Relaxed structures from a DFT study of interstitial Cu inside the layer in free-standing monolayer 2H-MoSe2

They can include metastable forms and reference structures, such as a clean host or a free molecule. Learned potentials proposed many of the starting structures, and made any amorphous part.

A slab (CuMo36Se72, charge +2, net moment 1 μB), relaxed in HSE06:
109
Lattice="19.6876 0 0 -9.8438 17.05 0 0 0 19" pbc="T T F"
Se 0.043 2.196 7.492
Se -1.643 4.998 7.456
Se 8.047 15.939 7.523
Se 4.743 15.984 7.473
Se 16.515 1.838 7.564
Se 9.822 1.896 7.613
Se 13.124 1.885 7.561
Se 8.199 4.726 7.641
Se 11.476 4.735 7.598
Se 14.767 4.748 7.557
Se 1.688 4.839 7.614
Se 3.312 7.592 7.636
Se 6.578 7.56 7.645
Se 9.844 7.57 7.638
Se 13.11 7.59 7.609
Se -3.306 7.665 7.584
Se 0.025 7.675 7.594
Se 1.636 10.433 7.612
Se 4.929 10.389 7.637
Se -4.94 10.457 7.642
Se -1.656 10.464 7.617
Se 3.234 13.204 7.603
Se 6.533 13.179 7.624
Se -0.034 13.265 7.62
Se 1.574 16.087 7.594
Se 6.537 1.886 7.684
Se 4.935 4.699 7.676
Se 8.229 10.404 7.675
Se 11.483 10.421 7.681
Se -3.315 13.284 7.686
Se -1.685 16.105 7.654
Se 3.256 1.804 7.797
Se -6.581 13.297 7.784
Se 9.919 13.267 7.781
Se -4.979 16.094 7.791
Se -8.379 16.191 8.198
Mo 18.434 0.775 9.086
Mo 11.501 2.829 9.238
Mo 14.797 2.831 9.174
Mo -1.583 3.254 9.153
Mo 13.141 5.672 9.235
Mo -3.286 5.751 9.209
Mo 0.002 5.787 9.241
Mo 4.863 14.162 9.249
Mo 6.295 16.804 9.163
Mo 3.249 17.023 9.217
Mo 9.83 0.005 9.269
Mo 8.211 2.838 9.3
Mo 1.664 3.003 9.295
Mo 3.299 5.71 9.302
Mo 6.572 5.677 9.306
Mo 9.854 5.669 9.277
Mo 4.94 8.515 9.297
Mo 8.209 8.499 9.306
Mo 11.487 8.501 9.297
Mo 14.753 8.542 9.263
Mo -1.643 8.567 9.253
Mo 1.656 8.561 9.273
Mo 3.269 11.342 9.276
Mo 6.549 11.329 9.306
Mo 13.139 11.331 9.348
Mo -3.281 11.369 9.305
Mo -0.003 11.376 9.274
Mo 8.136 14.088 9.305
Mo -1.639 14.208 9.308
Mo 1.618 14.195 9.259
Mo 6.578 0.007 9.356
Mo 4.934 2.835 9.369
Mo 9.852 11.329 9.364
Mo -4.89 14.189 9.419
Mo -8.127 14.103 9.578
Mo -6.473 16.972 9.59
Cu -9.286 16.802 10.351
Se 16.553 1.823 10.703
Se 9.883 1.898 10.921
Se 13.181 1.89 10.853
Se -0.025 2.115 10.906
Se 8.229 4.733 10.947
Se 11.516 4.714 10.899
Se 14.796 4.701 10.85
Se -1.66 4.926 10.939
Se 1.628 4.862 10.947
Se 9.856 7.542 10.948
Se 13.141 7.538 10.917
Se -3.293 7.61 10.895
Se 3.288 7.607 10.946
Se 0.002 7.65 10.915
Se -1.629 10.422 10.935
Se 1.634 10.431 10.936
Se 3.241 13.232 10.918
Se 0.013 13.257 10.938
Se 4.793 16.033 10.941
Se 8.111 16.046 10.895
Se 1.627 16.103 10.899
Se 6.604 1.914 10.998
Se 3.257 1.967 11.05
Se 4.937 4.761 10.977
Se 6.571 7.564 10.961
Se -4.892 10.374 10.964
Se 4.903 10.399 10.95
Se 8.182 10.371 10.976
Se 11.495 10.353 10.991
Se -3.213 13.221 11.002
Se 6.482 13.215 10.952
Se -1.59 16.102 10.965
Se -6.442 13.1 11.103
Se 9.773 13.188 11.058
Se -4.733 16.065 11.11
Se -7.711 15.788 11.544

A slab (CuMo36Se72, charge +1, net moment 2 μB), relaxed in HSE06:
109
Lattice="19.6876 0 0 -9.8438 17.05 0 0 0 19" pbc="T T F"
Se 13.128 1.883 7.54
Se 0.073 2.147 7.505
Se 14.777 4.739 7.54
Se -1.627 4.967 7.453
Se 8.021 15.913 7.504
Se 4.729 15.976 7.453
Se 16.525 1.826 7.553
Se 9.827 1.898 7.591
Se 8.205 4.733 7.62
Se 11.482 4.737 7.579
Se 1.697 4.825 7.601
Se 3.31 7.595 7.615
Se 6.58 7.568 7.629
Se 9.848 7.578 7.62
Se 13.114 7.591 7.591
Se -3.301 7.652 7.567
Se 0.025 7.662 7.577
Se 1.629 10.426 7.59
Se 4.921 10.386 7.615
Se -4.944 10.458 7.623
Se -1.66 10.457 7.594
Se 3.221 13.197 7.577
Se 6.513 13.168 7.601
Se -0.042 13.259 7.594
Se -1.685 16.102 7.623
Se 1.566 16.083 7.567
Se 6.548 1.892 7.665
Se 4.939 4.717 7.657
Se 8.229 10.414 7.657
Se 11.479 10.434 7.665
Se -3.321 13.284 7.663
Se 3.295 1.812 7.777
Se -6.592 13.316 7.769
Se 9.922 13.291 7.778
Se -4.984 16.101 7.769
Se -8.428 16.233 8.212
Mo 18.438 0.721 9.075
Mo -1.564 3.214 9.146
Mo 6.278 16.798 9.146
Mo 9.826 0.001 9.242
Mo 11.507 2.829 9.215
Mo 14.802 2.821 9.157
Mo -3.278 5.738 9.192
Mo 13.148 5.67 9.215
Mo 0.008 5.78 9.226
Mo -4.931 8.54 9.242
Mo -1.641 8.562 9.232
Mo -0.01 11.372 9.25
Mo 1.608 14.19 9.232
Mo 4.842 14.153 9.226
Mo 3.236 17.02 9.192
Mo 6.59 0.001 9.328
Mo 8.222 2.845 9.277
Mo 4.946 2.852 9.347
Mo 1.705 2.994 9.29
Mo 3.305 5.727 9.286
Mo 6.582 5.684 9.287
Mo 9.86 5.674 9.256
Mo 4.933 8.518 9.277
Mo 8.212 8.509 9.287
Mo 11.492 8.507 9.277
Mo 1.654 8.557 9.253
Mo -6.549 11.342 9.328
Mo 3.26 11.339 9.253
Mo 6.537 11.324 9.286
Mo 9.847 11.34 9.347
Mo -3.282 11.368 9.281
Mo 8.103 14.077 9.29
Mo -1.642 14.208 9.281
Mo -4.894 14.192 9.396
Mo -8.122 14.134 9.567
Mo -6.458 17.017 9.567
Cu -9.338 16.757 10.407
Se 16.555 1.809 10.688
Se 13.181 1.884 10.83
Se 14.803 4.693 10.83
Se 9.887 1.896 10.895
Se 0 2.073 10.884
Se 8.237 4.737 10.926
Se 11.522 4.715 10.876
Se -1.649 4.906 10.916
Se 1.638 4.858 10.937
Se 9.86 7.548 10.926
Se 13.146 7.54 10.895
Se -3.289 7.601 10.873
Se 0.002 7.643 10.895
Se 3.286 7.614 10.93
Se 6.574 7.571 10.938
Se -4.893 10.377 10.939
Se -1.632 10.419 10.911
Se 1.625 10.428 10.912
Se 4.893 10.397 10.93
Se 3.225 13.227 10.895
Se 6.456 13.203 10.937
Se 0.005 13.254 10.911
Se 4.771 16.025 10.916
Se 8.048 16.014 10.884
Se -1.59 16.099 10.939
Se 1.617 16.098 10.873
Se 6.616 1.913 10.969
Se 3.295 1.981 11.037
Se 4.945 4.777 10.957
Se 8.179 10.379 10.957
Se 11.495 10.364 10.969
Se -3.216 13.224 10.974
Se 9.776 13.206 11.037
Se -6.442 13.115 11.082
Se -4.735 16.072 11.082
Se -7.697 15.811 11.547

A slab (CuMo36Se72, charge +1), relaxed in HSE06:
109
Lattice="19.6876 0 0 -9.8438 17.05 0 0 0 19" pbc="T T F"
Se 3.28 1.894 7.23
Se 6.56 1.897 7.204
Se 9.844 1.897 7.193
Se 13.128 1.898 7.204
Se 16.407 1.894 7.23
Se -1.643 4.726 7.219
Se 1.643 4.726 7.219
Se 4.923 4.732 7.204
Se 8.204 4.737 7.192
Se 11.484 4.737 7.192
Se 14.764 4.732 7.204
Se -3.283 7.576 7.194
Se 0 7.569 7.2
Se 3.282 7.576 7.194
Se 6.565 7.577 7.193
Se 9.844 7.577 7.192
Se 13.123 7.577 7.193
Se -4.925 10.42 7.194
Se -1.642 10.419 7.192
Se 1.642 10.419 7.191
Se 4.925 10.42 7.194
Se 8.207 10.42 7.204
Se 11.481 10.42 7.204
Se -6.573 13.264 7.219
Se -3.289 13.266 7.2
Se 0 13.263 7.192
Se 3.289 13.266 7.2
Se 6.573 13.264 7.219
Se 9.844 13.263 7.23
Se -4.93 16.11 7.219
Se -1.642 16.105 7.194
Se 1.642 16.105 7.194
Se 4.93 16.11 7.219
Se 0 1.877 7.283
Se -8.218 16.111 7.283
Se 8.218 16.111 7.283
Mo 9.844 0.002 8.844
Mo 8.206 2.845 8.847
Mo 11.481 2.845 8.846
Mo 6.566 5.685 8.847
Mo 9.844 5.684 8.843
Mo 13.121 5.685 8.846
Mo -4.923 8.524 8.844
Mo -1.642 8.525 8.845
Mo 1.642 8.525 8.844
Mo 4.923 8.524 8.844
Mo 8.204 8.521 8.847
Mo 11.483 8.521 8.847
Mo -3.282 11.366 8.845
Mo 0 11.367 8.841
Mo 3.282 11.366 8.844
Mo -1.64 14.21 8.845
Mo 1.64 14.21 8.845
Mo 0 0 8.948
Mo 3.301 0.014 8.895
Mo 6.571 0.002 8.855
Mo 13.116 0.002 8.855
Mo 16.386 0.014 8.895
Mo 4.928 2.846 8.868
Mo 14.759 2.846 8.867
Mo 1.663 2.852 8.895
Mo 18.025 2.852 8.895
Mo 0 5.682 8.863
Mo 3.288 5.69 8.855
Mo 16.4 5.69 8.855
Mo 6.56 11.358 8.855
Mo 9.844 11.359 8.868
Mo 13.127 11.358 8.855
Mo -4.923 14.209 8.864
Mo 4.923 14.209 8.863
Mo 8.205 14.184 8.895
Mo 11.482 14.184 8.895
Se 3.31 1.912 10.539
Se 6.58 1.898 10.507
Se 9.844 1.896 10.496
Se 13.108 1.898 10.506
Se 16.377 1.911 10.539
Se 4.934 4.75 10.507
Se 8.208 4.739 10.497
Se 11.48 4.739 10.497
Se 14.754 4.75 10.506
Se -1.657 4.771 10.52
Se 1.657 4.771 10.52
Se -3.285 7.588 10.499
Se 0 7.589 10.5
Se 3.285 7.588 10.499
Se 6.563 7.577 10.496
Se 9.844 7.573 10.497
Se 13.124 7.577 10.496
Se -4.915 10.411 10.499
Se -1.639 10.421 10.493
Se 1.639 10.421 10.493
Se 4.915 10.411 10.499
Se 8.197 10.403 10.507
Se 11.49 10.402 10.507
Se -6.541 13.23 10.521
Se 6.541 13.23 10.52
Se 9.844 13.227 10.539
Se -3.272 13.256 10.501
Se 0 13.259 10.493
Se 3.272 13.256 10.5
Se -4.884 16.1 10.521
Se -1.63 16.101 10.499
Se 1.63 16.101 10.499
Se 4.884 16.1 10.52
Se 0 2.002 10.567
Se -8.11 16.049 10.568
Se 8.11 16.049 10.567
Cu 0 0 11.809

A slab (CuMo36Se72, charge +1), relaxed in HSE06:
109
Lattice="19.6876 0 0 -9.8438 17.05 0 0 0 19" pbc="T T F"
Se 13.128 1.883 7.539
Se 0.07 2.145 7.506
Se 14.777 4.739 7.539
Se -1.627 4.968 7.453
Se 8.021 15.917 7.506
Se 4.728 15.976 7.453
Se 16.524 1.827 7.555
Se 9.827 1.898 7.589
Se 8.205 4.733 7.618
Se 11.482 4.737 7.577
Se 1.695 4.821 7.603
Se 3.309 7.594 7.614
Se 6.58 7.568 7.627
Se 9.848 7.578 7.618
Se 13.114 7.591 7.59
Se -3.301 7.652 7.566
Se 0.026 7.661 7.577
Se 1.63 10.426 7.59
Se 4.922 10.387 7.614
Se -4.943 10.458 7.622
Se -1.66 10.457 7.593
Se 3.222 13.197 7.577
Se 6.516 13.171 7.603
Se -0.042 13.259 7.593
Se -1.685 16.102 7.622
Se 1.566 16.082 7.566
Se 6.548 1.891 7.664
Se 4.939 4.716 7.656
Se 8.229 10.415 7.656
Se 11.48 10.433 7.664
Se -3.321 13.284 7.662
Se 3.295 1.812 7.774
Se -6.592 13.315 7.768
Se 9.922 13.29 7.773
Se -4.983 16.101 7.768
Se -8.429 16.234 8.221
Mo 18.435 0.723 9.081
Mo -1.566 3.216 9.148
Mo 6.276 16.798 9.147
Mo 9.826 0.001 9.241
Mo 11.507 2.829 9.214
Mo 14.801 2.821 9.157
Mo -3.278 5.739 9.192
Mo 13.147 5.671 9.214
Mo 0.007 5.78 9.226
Mo -4.931 8.54 9.241
Mo -1.641 8.562 9.231
Mo -0.009 11.372 9.249
Mo 1.608 14.19 9.231
Mo 4.842 14.154 9.226
Mo 3.235 17.019 9.191
Mo 6.592 0.001 9.327
Mo 8.222 2.845 9.275
Mo 4.946 2.851 9.346
Mo 1.707 2.987 9.29
Mo 3.305 5.726 9.285
Mo 6.582 5.684 9.285
Mo 9.86 5.674 9.254
Mo 4.934 8.518 9.276
Mo 8.212 8.508 9.285
Mo 11.491 8.507 9.275
Mo 1.654 8.557 9.252
Mo -6.549 11.341 9.327
Mo 3.261 11.339 9.252
Mo 6.538 11.325 9.285
Mo 9.848 11.341 9.345
Mo -3.281 11.368 9.28
Mo 8.11 14.078 9.289
Mo -1.641 14.208 9.28
Mo -4.894 14.192 9.395
Mo -8.124 14.132 9.566
Mo -6.457 17.02 9.566
Cu -9.339 16.756 10.413
Se 16.553 1.81 10.69
Se 13.18 1.884 10.83
Se 14.802 4.694 10.83
Se 9.887 1.896 10.893
Se -0.006 2.077 10.886
Se 8.237 4.737 10.924
Se 11.521 4.715 10.874
Se -1.65 4.909 10.917
Se 1.638 4.854 10.935
Se 9.86 7.548 10.924
Se 13.145 7.54 10.893
Se -3.289 7.602 10.872
Se 0.002 7.643 10.895
Se 3.287 7.613 10.929
Se 6.574 7.571 10.936
Se -4.893 10.377 10.939
Se -1.632 10.419 10.911
Se 1.626 10.428 10.912
Se 4.894 10.397 10.929
Se 3.226 13.226 10.895
Se 6.459 13.205 10.935
Se 0.005 13.254 10.911
Se 4.768 16.025 10.916
Se 8.042 16.016 10.886
Se -1.589 16.099 10.939
Se 1.616 16.098 10.872
Se 6.617 1.913 10.968
Se 3.297 1.981 11.038
Se 4.946 4.777 10.955
Se 8.18 10.379 10.955
Se 11.495 10.363 10.968
Se -3.216 13.224 10.973
Se 9.776 13.204 11.037
Se -6.443 13.114 11.081
Se -4.734 16.072 11.081
Se -7.695 15.81 11.547

A slab (CuMo36Se72, net moment 1 μB), relaxed in HSE06:
109
Lattice="19.6876 0 0 -9.8438 17.05 0 0 0 19" pbc="T T F"
Se 4.711 15.97 7.542
Se 13.128 1.882 7.632
Se 0.048 2.117 7.649
Se 14.777 4.736 7.636
Se -1.631 4.95 7.561
Se 8.01 15.953 7.607
Se 1.569 16.076 7.647
Se 16.514 1.816 7.675
Se 6.569 1.896 7.736
Se 9.837 1.899 7.67
Se 4.941 4.729 7.735
Se 8.209 4.74 7.696
Se 11.485 4.743 7.662
Se 1.692 4.788 7.707
Se -3.3 7.644 7.652
Se 0.026 7.639 7.667
Se 3.304 7.585 7.695
Se 6.579 7.576 7.702
Se 9.847 7.589 7.691
Se 13.114 7.595 7.668
Se -1.653 10.441 7.667
Se 1.627 10.412 7.667
Se 4.915 10.386 7.686
Se 8.22 10.428 7.717
Se 11.477 10.447 7.723
Se -4.937 10.454 7.687
Se -0.034 13.247 7.665
Se 3.211 13.189 7.652
Se 6.495 13.183 7.668
Se -3.296 13.272 7.716
Se -1.654 16.095 7.686
Se 3.323 1.848 7.84
Se -6.566 13.307 7.795
Se 9.906 13.317 7.809
Se -4.905 16.099 7.781
Se -8.296 16.193 8.118
Mo 18.393 0.711 9.231
Mo 11.507 2.833 9.299
Mo 14.788 2.82 9.258
Mo -1.588 3.208 9.263
Mo -3.284 5.743 9.288
Mo 9.86 5.686 9.331
Mo 13.144 5.68 9.299
Mo 0.008 5.767 9.325
Mo -4.933 8.547 9.317
Mo 1.654 8.549 9.335
Mo 11.489 8.524 9.343
Mo -1.64 8.556 9.314
Mo 3.254 11.333 9.327
Mo 6.532 11.333 9.349
Mo -3.275 11.364 9.344
Mo -0.009 11.363 9.324
Mo 4.818 14.147 9.306
Mo 8.089 14.1 9.348
Mo -1.63 14.201 9.345
Mo 1.605 14.18 9.31
Mo 6.239 16.78 9.26
Mo -0.009 17.046 9.319
Mo 3.221 17.014 9.282
Mo 8.234 2.85 9.35
Mo 4.97 2.861 9.417
Mo 1.716 2.97 9.411
Mo 3.302 5.727 9.371
Mo 6.587 5.695 9.361
Mo 4.93 8.521 9.35
Mo 8.213 8.526 9.353
Mo -6.546 11.357 9.378
Mo 9.84 11.369 9.393
Mo -4.872 14.197 9.429
Mo -3.22 17.037 9.386
Mo -8.118 14.164 9.555
Mo -6.374 17.02 9.563
Cu 0.99 0.304 10.098
Se 16.514 1.798 10.806
Se 13.164 1.881 10.922
Se 14.79 4.703 10.923
Se 8.031 16.023 10.949
Se 6.632 1.904 11.033
Se 9.887 1.895 10.973
Se -0.057 2.108 11.045
Se 8.239 4.744 10.998
Se 11.515 4.726 10.955
Se 1.65 4.849 11.035
Se 4.956 4.781 11.031
Se -1.659 4.918 11.018
Se -3.296 7.613 10.957
Se 0.003 7.639 10.981
Se 3.29 7.614 11.01
Se 6.579 7.585 11.007
Se 9.859 7.569 10.993
Se 13.137 7.56 10.969
Se -4.902 10.397 11.002
Se -1.635 10.418 10.985
Se 1.623 10.422 10.99
Se 4.897 10.401 10.999
Se 8.186 10.407 11.014
Se 11.488 10.399 11.019
Se -3.22 13.225 11.027
Se 0 13.244 10.985
Se 3.214 13.212 10.975
Se 6.457 13.212 11.002
Se 4.736 16.003 11.016
Se -1.58 16.088 11.01
Se 1.607 16.086 10.957
Se 3.35 1.966 11.099
Se -6.454 13.16 11.103
Se 9.796 13.26 11.064
Se -4.726 16.063 11.129
Se -7.802 15.859 11.458

A slab (CuMo36Se72, net moment 1 μB), relaxed in HSE06:
109
Lattice="19.6876 0 0 -9.8438 17.05 0 0 0 19" pbc="T T F"
Se 0.12 2.244 7.426
Se 7.961 15.824 7.426
Se -1.62 4.921 7.517
Se 4.772 15.992 7.517
Se 16.588 1.79 7.593
Se 9.831 1.893 7.597
Se 13.147 1.872 7.553
Se 8.2 4.736 7.633
Se 11.485 4.736 7.58
Se 14.796 4.729 7.553
Se 1.702 4.845 7.646
Se -3.287 7.638 7.588
Se 0.024 7.649 7.615
Se 9.842 7.58 7.633
Se 13.12 7.59 7.597
Se 1.633 10.424 7.632
Se -4.94 10.455 7.626
Se -1.654 10.451 7.617
Se 3.231 13.205 7.615
Se 6.499 13.153 7.646
Se -0.034 13.257 7.617
Se -1.681 16.1 7.627
Se 1.586 16.078 7.588
Se 6.548 1.898 7.669
Se 4.934 4.727 7.684
Se 3.305 7.6 7.658
Se 6.57 7.573 7.662
Se 4.915 10.388 7.658
Se 8.217 10.414 7.684
Se 11.474 10.431 7.669
Se -3.321 13.284 7.663
Se 3.303 1.829 7.773
Se -6.613 13.325 7.767
Se 9.911 13.275 7.773
Se -5.003 16.114 7.767
Se -8.502 16.275 8.178
Mo 18.731 0.552 8.868
Mo 11.511 2.829 9.215
Mo 14.814 2.814 9.181
Mo -1.563 3.112 9.187
Mo -3.278 5.73 9.218
Mo 13.149 5.667 9.215
Mo -4.926 8.537 9.25
Mo 6.367 16.847 9.187
Mo -0.013 17.048 9.25
Mo 3.243 17.024 9.218
Mo 6.588 0.005 9.322
Mo 8.224 2.843 9.282
Mo 1.705 2.972 9.295
Mo 3.308 5.732 9.325
Mo 6.583 5.683 9.31
Mo 9.863 5.673 9.263
Mo 0 5.772 9.264
Mo 4.929 8.521 9.319
Mo 8.213 8.508 9.31
Mo 11.494 8.506 9.282
Mo -1.642 8.56 9.26
Mo 1.647 8.554 9.295
Mo 3.26 11.346 9.295
Mo 6.534 11.319 9.325
Mo 13.134 11.342 9.322
Mo -3.285 11.371 9.287
Mo -0.012 11.374 9.278
Mo 8.123 14.088 9.294
Mo -1.646 14.209 9.287
Mo 1.61 14.193 9.26
Mo 4.845 14.164 9.264
Mo 4.948 2.851 9.358
Mo 9.849 11.339 9.358
Mo -4.903 14.197 9.383
Mo -8.157 14.159 9.556
Mo -6.497 17.035 9.557
Se 16.483 1.85 10.748
Cu -9.398 16.794 10.671
Se 13.177 1.893 10.842
Se 14.793 4.692 10.842
Se 9.892 1.895 10.896
Se -0.02 2.069 10.866
Se 8.245 4.731 10.936
Se 11.528 4.711 10.876
Se -1.663 4.863 10.931
Se 9.87 7.544 10.936
Se 13.149 7.535 10.896
Se -3.293 7.595 10.892
Se -0.011 7.634 10.932
Se -4.901 10.383 10.94
Se -1.644 10.424 10.93
Se 1.617 10.433 10.948
Se 3.227 13.243 10.932
Se -0.006 13.262 10.93
Se 8.042 16.032 10.865
Se -1.598 16.103 10.94
Se 1.62 16.105 10.892
Se 4.801 16.059 10.931
Se 6.619 1.906 10.972
Se 3.29 1.98 11.041
Se 1.636 4.834 10.957
Se 4.951 4.767 10.982
Se 3.281 7.613 10.973
Se 6.58 7.568 10.966
Se 4.892 10.402 10.973
Se 8.191 10.379 10.981
Se 11.503 10.365 10.972
Se -3.233 13.233 10.973
Se 6.475 13.217 10.957
Se 9.774 13.211 11.041
Se -6.461 13.128 11.06
Se -4.756 16.082 11.06
Se -7.676 15.798 11.574

A slab (CuMo36Se72, net moment 3 μB), relaxed in HSE06:
109
Lattice="19.6876 0 0 -9.8438 17.05 0 0 0 19" pbc="T T F"
Se -1.631 4.978 7.424
Se 4.752 15.978 7.438
Se 16.548 1.812 7.542
Se 13.139 1.879 7.514
Se 0.066 2.165 7.476
Se 11.481 4.728 7.547
Se 14.781 4.729 7.509
Se 1.686 4.878 7.525
Se -3.304 7.661 7.527
Se 0.019 7.687 7.53
Se 3.23 13.206 7.547
Se 8.04 15.898 7.501
Se 1.579 16.084 7.538
Se 6.53 1.875 7.645
Se 9.825 1.892 7.564
Se 4.924 4.698 7.626
Se 8.195 4.719 7.591
Se 3.312 7.61 7.573
Se 6.576 7.56 7.593
Se 9.844 7.569 7.586
Se 13.112 7.584 7.557
Se 1.634 10.44 7.551
Se 4.926 10.394 7.579
Se 8.231 10.412 7.629
Se 11.48 10.431 7.635
Se -4.946 10.464 7.59
Se -1.658 10.47 7.555
Se 6.519 13.169 7.579
Se -3.318 13.283 7.637
Se -0.037 13.267 7.562
Se -1.682 16.1 7.601
Se -4.974 16.075 7.734
Se 3.262 1.767 7.792
Se -6.601 13.33 7.759
Se 9.925 13.292 7.758
Se -8.529 16.305 8.33
Mo 18.499 0.705 9.07
Mo 14.817 2.812 9.13
Mo -1.565 3.213 9.117
Mo 6.31 16.801 9.133
Mo 8.215 2.832 9.249
Mo 11.509 2.824 9.185
Mo 1.675 3.085 9.236
Mo 3.294 5.743 9.24
Mo 9.855 5.665 9.222
Mo 13.147 5.663 9.18
Mo -3.282 5.751 9.154
Mo 0 5.816 9.18
Mo -4.933 8.542 9.204
Mo 4.935 8.526 9.238
Mo 11.489 8.5 9.242
Mo -1.642 8.578 9.19
Mo 1.653 8.572 9.209
Mo 3.265 11.345 9.218
Mo -3.277 11.366 9.248
Mo -0.005 11.379 9.214
Mo 1.615 14.192 9.202
Mo 4.846 14.153 9.202
Mo -0.007 17.047 9.214
Mo 3.246 17.017 9.165
Mo 4.934 2.842 9.321
Mo 6.568 5.677 9.251
Mo 8.209 8.5 9.251
Mo 6.537 11.322 9.256
Mo 9.851 11.333 9.32
Mo 13.136 11.337 9.298
Mo 8.113 14.06 9.274
Mo -1.634 14.203 9.254
Mo -3.251 17.035 9.311
Mo -4.88 14.179 9.381
Mo -8.133 14.137 9.563
Mo -6.408 16.933 9.569
Cu -9.395 16.793 10.63
Se 16.576 1.811 10.668
Se 13.189 1.883 10.8
Se 11.52 4.71 10.841
Se 14.809 4.693 10.795
Se -3.288 7.611 10.833
Se 1.627 16.096 10.844
Se 6.599 1.907 10.942
Se 9.887 1.892 10.865
Se 0.009 2.127 10.851
Se 8.225 4.73 10.889
Se 4.923 4.771 10.917
Se -1.649 4.929 10.87
Se 1.63 4.904 10.912
Se 9.856 7.539 10.889
Se 13.147 7.534 10.856
Se 3.285 7.625 10.885
Se 6.566 7.564 10.899
Se -0.001 7.665 10.853
Se -4.892 10.374 10.905
Se -1.627 10.424 10.876
Se 1.629 10.435 10.875
Se 4.893 10.397 10.896
Se 8.179 10.368 10.923
Se 11.497 10.352 10.937
Se -3.203 13.209 10.95
Se 3.229 13.227 10.866
Se 6.454 13.192 10.913
Se 0.013 13.253 10.881
Se 4.78 16.026 10.889
Se 8.029 15.982 10.882
Se -1.575 16.094 10.913
Se 3.231 1.972 10.977
Se 9.769 13.189 11.024
Se -6.444 13.102 11.06
Se -4.696 16.039 11.098
Se -7.674 15.776 11.576

A slab (CuMo36Se72, net moment 1 μB), relaxed in HSE06:
109
Lattice="19.6876 0 0 -9.8438 17.05 0 0 0 19" pbc="T T F"
Se -1.627 4.968 7.445
Se 4.744 15.978 7.449
Se 13.135 1.884 7.529
Se 0.082 2.159 7.498
Se 14.78 4.738 7.53
Se 8.051 15.914 7.513
Se 16.533 1.825 7.551
Se 6.539 1.891 7.649
Se 9.826 1.898 7.575
Se 4.931 4.717 7.641
Se 8.201 4.733 7.606
Se 11.483 4.738 7.567
Se 1.694 4.844 7.577
Se 3.307 7.602 7.599
Se 6.577 7.57 7.616
Se 9.847 7.58 7.609
Se 13.115 7.591 7.582
Se -3.3 7.652 7.555
Se 0.022 7.667 7.562
Se 1.628 10.43 7.575
Se 4.918 10.39 7.6
Se -4.941 10.456 7.61
Se -1.661 10.458 7.58
Se 3.224 13.201 7.564
Se 6.519 13.171 7.592
Se -3.323 13.282 7.649
Se -0.042 13.26 7.577
Se -1.688 16.101 7.607
Se 1.571 16.084 7.552
Se 8.224 10.417 7.651
Se 11.483 10.432 7.661
Se 3.279 1.798 7.771
Se -6.596 13.309 7.761
Se 9.928 13.276 7.769
Se -4.992 16.094 7.752
Se -8.47 16.244 8.235
Mo 18.467 0.723 9.075
Mo 14.808 2.822 9.148
Mo -1.563 3.216 9.14
Mo 6.297 16.802 9.143
Mo 9.826 0.001 9.224
Mo 11.507 2.828 9.2
Mo -3.277 5.742 9.181
Mo 9.858 5.673 9.242
Mo 13.149 5.669 9.203
Mo 0.007 5.79 9.212
Mo -4.927 8.539 9.231
Mo -1.641 8.565 9.218
Mo 1.651 8.562 9.237
Mo 3.257 11.34 9.238
Mo -0.01 11.375 9.234
Mo 1.607 14.19 9.216
Mo 4.839 14.155 9.215
Mo 3.238 17.02 9.178
Mo 6.584 -0.001 9.31
Mo 8.218 2.843 9.259
Mo 4.938 2.852 9.329
Mo 1.701 3.026 9.273
Mo 3.301 5.736 9.269
Mo 6.575 5.683 9.27
Mo 4.928 8.523 9.262
Mo 8.208 8.506 9.274
Mo 11.493 8.503 9.267
Mo -6.537 11.337 9.32
Mo 6.523 11.325 9.275
Mo 9.846 11.333 9.34
Mo -3.28 11.366 9.267
Mo 8.109 14.059 9.292
Mo -1.641 14.206 9.264
Mo -4.89 14.191 9.383
Mo -8.13 14.11 9.56
Mo -6.468 16.994 9.551
Cu -9.364 16.708 10.443
Se 16.559 1.813 10.681
Se 13.182 1.884 10.816
Se 14.804 4.694 10.82
Se 6.607 1.912 10.948
Se 9.884 1.895 10.876
Se 0.013 2.087 10.863
Se 8.231 4.735 10.907
Se 11.52 4.713 10.86
Se 4.938 4.775 10.938
Se -1.646 4.911 10.904
Se 1.637 4.874 10.928
Se 9.857 7.548 10.912
Se 13.148 7.538 10.882
Se -3.286 7.603 10.861
Se 3.283 7.62 10.914
Se 6.568 7.571 10.921
Se 0.001 7.65 10.881
Se -4.887 10.375 10.93
Se -1.63 10.422 10.897
Se 1.623 10.432 10.897
Se 4.886 10.398 10.918
Se 8.171 10.377 10.943
Se 3.223 13.229 10.88
Se 6.451 13.199 10.933
Se 0.004 13.256 10.895
Se 4.773 16.026 10.9
Se 8.049 16.015 10.883
Se -1.593 16.1 10.919
Se 1.617 16.098 10.855
Se 3.283 1.968 11.012
Se 11.499 10.362 10.957
Se -3.214 13.223 10.959
Se 9.769 13.188 11.033
Se -6.44 13.112 11.074
Se -4.738 16.069 11.066
Se -7.686 15.81 11.555
